Simulation summary

crystal, symmetry, case, functional, result
Nb2W5, R-3m, -, r²SCAN, volume 16 Å³/atom
BW2, I4/mcm, "As at the W position, sublattice concentration 1/16", PET-OMat-S (machine-learned potential), substitution energy 2.7 eV